DFT results

Task: estimate the PBE0-D3(BJ) on r²SCAN+rVV10 geometries result for the reaction Si-C + HBr → Si-Br + H-C of one molecule with one Si-C bond in hydrogenated amorphous silicon carbonitride (a-SiCN:H, 39 at.% H, Si₃₆N₂₂C₂₈H₅₄ cell) (at one 1.87 Å bond picked for a low product, with the attacked Si bonded to 1 H, 1 N and 2 C, and the leaving C to 4 Si at angles of 104°, 108° and 129° to the bond) (remark: the glass is a bond-switching model).
Answer: calculated electronic gap of the cell at k = 0 before the gas molecule enters 5.49 eV, calculated band gap Eg of the simulation cell (Γ point, pre-reactive complex) 5.49 eV and calculated product-state energy gap of the cell at the Gamma point 5.56 eV

Task: estimate the PBE0-D3(BJ) on r²SCAN+rVV10 geometries result for the reaction Si-CH3 + H2O → Si-OH + CH4 of one molecule with one Si-CH3 bond in porous organosilicate glass (SiCOH) with two methyl groups to three Si (modelled as Si27C18O45H54) (at one 1.84 Å bond picked for a low product, with the attacked Si bonded to 3 O and 1 C, and the leaving C to 3 H and 1 Si at angles of 110°, 111° and 111° to the bond) (remark: the glass is a bond-switching model).
Answer: calculated electronic gap of the cell at k = 0 before the gas molecule enters 7.82 eV, calculated band gap Eg of the simulation cell (Γ point, pre-reactive complex) 7.80 eV, calculated zone-center band gap of the transition-state supercell 7.06 eV and calculated product-state energy gap of the cell at the Gamma point 7.85 eV